Calculated properties

- 4H-CdBr2: r2SCAN+rVV10 E_f -1.05 eV atom⁻¹ [experiment: CdBr2 (C19, R-3m): formation enthalpy -1.086 eV/atom (298 K)]
- B2 VFe: DFT-r2SCAN ρ 7.01 g/cm3, ΔE vs. competing phases 55 meV atom⁻¹, cohesion energy 4.72 eV atom⁻¹, density of states at the Fermi level 0.81 per eV per atom
- NiCl2 [I212121]: DFT-PBE net spin moment 0.00 μB/atom
- Mn2PdGe [P4/mmm]: DFT-r2SCAN net spin moment 0.00 μB/atom
- Ni2MnIn3Cl9 [Cmmm, no. 65]: r2SCAN+U+rVV10 net spin moment 0.00 μB/atom
- RbPbF3 [Pnma, no. 62]: DFT-r2SCAN calculated VBM–CBM gap 4.74 eV
- CsCl-type ZrOs: DFT-r2SCAN net spin moment 0.00 μB/atom
- Au2In2Bi [P-3m1, no. 164], spin-restricted: DFT-r2SCAN shear modulus μ 9 GPa, elastic modulus 26 GPa
- SrHgO2 [R-3m, no. 166]: the Bethe-Salpeter equation (on r2SCAN's bands) BSE binding energy of the lowest singlet exciton 1.226 eV, energy of the lowest singlet exciton relative to the lowest triplet 440.5 meV
- CsLiHgS2 [I-4m2, no. 119]: r2SCAN+rVV10 E_f -1.06 eV atom⁻¹
- TlRuO3 [P-31m, no. 162]: DFT-r2SCAN ρ 5.28 g/cm3, ΔE vs. competing phases 12 meV atom⁻¹, cohesion energy 4.42 eV atom⁻¹
- CuMnF4 [I4/mcm, no. 140]: DFT-PBE average volume per atom 11.7 Å3/atom
- spinel FeCr2S4 [Fd-3m, no. 227]: r2SCAN+rVV10 ρ 3.92 g/cm3, cohesion energy 4.47 eV atom⁻¹ [experiment: density 3.866 g/cm³ (daubreeite, spinel type, 298 K, X-ray diffraction)]
- CsTi4Sb12 [Im-3, no. 204]: DFT-r2SCAN maximum on-site magnetic moment 0.87 Bohr magnetons, volume magnetization μ0M 0.00 T, magnitude of the spin polarization at the Fermi level 0.0 %, energy of the lowest non-ferromagnetic order relative to the ferromagnetic state -7 meV per magnetic atom
- ThNi3Ir2 [Cmmm, no. 65]: DFT-r2SCAN ρ 14.45 g/cm3, cohesion energy 6.21 eV atom⁻¹, density of states at the Fermi level 0.798 per eV per atom
- LaMgO [P4/nmm, no. 129]: vdW-DF3-opt2 ρ 5.24 g/cm3, density of states at the Fermi level 0.606 per eV per atom
- Sn2P2Se6 [P21/c, no. 14]: r2SCAN+rVV10 E_f -0.29 eV atom⁻¹
- MgIrGa [Pnma]: DFT-r2SCAN ρ 10.44 g/cm3, cohesion energy 4.32 eV atom⁻¹, density of states at the Fermi level 0.13 per eV per atom
- BaSnWO6 [P6322, no. 182]: DFT-r2SCAN net spin moment 0.00 μB/atom
- Sr2IrH5 [P4/nmm]: DFT-HSE06 calculated lowest direct bandgap 1.26 eV
- ZnBr2 [P3121, no. 152]: r2SCAN+rVV10 net spin moment 0.00 μB/atom
- LaSbSiO6 [P-31c]: DFT-r2SCAN ρ 5.62 g/cm3, ΔE vs. competing phases 33 meV atom⁻¹, cohesion energy 5.83 eV atom⁻¹
- Co3RuO6 [R3, no. 146]: r2SCAN+U ρ 6.26 g/cm3, ΔE vs. competing phases 63 meV atom⁻¹
- LaGdSb4 [Cmc21]: DFT-r2SCAN average volume per atom 29.8 Å3/atom
- LaCoSc4I8 [P4/m, no. 83]: r2SCAN+U+rVV10 ρ 4.66 g/cm3
- KAl(CO3)2 [C2/c, no. 15]: r2SCAN+rVV10 average volume per atom 10.9 Å3/atom
- CaCN2 [R-3m, no. 166]: AFQMC on cohesion (with the RPA's size correction) E_coh (AFQMC) 5.72 eV atom⁻¹, relative correlation contribution to the cohesive energy 36 %
- BaSrTi2Se6 [C2, no. 5]: DFT-r2SCAN average volume per atom 26.0 Å3/atom
- LiAlP2S6 [P312]: r2SCAN+rVV10 average volume per atom 19.6 Å3/atom
- AuInCl4 [P21/c, no. 14]: DFT-HSE06 calculated VBM–CBM gap 2.93 eV
- Ac7Pt4As6 [R-3m, no. 166]: DFT-r2SCAN E_f -1.53 eV atom⁻¹
- Pd3Br2Cl4 [C2/m, no. 12]: DFT-r2SCAN average volume per atom 26.6 Å3/atom